SiC (space group P63mc), Mg on Si's site at the Si core of the basal 30° Shockley partial, 4H polytype, Burgers vector 1/3⟨1-100⟩, line along ⟨11-20⟩, glide plane (0001), core structure: glide set, with its core atoms paired along the line, one defect per 12.3 Å of line
functional: HSE06 on r2SCAN geometries
remark: the same calculation in r2SCAN missed its lab check in Si
dislocation binding energy for a Fermi level 0.72 eV above the valence band maximum, positive if attractive: 2.85 eV
dislocation binding energy for a Fermi level 2.96 eV above the valence band maximum, positive if attractive: 0.77 eV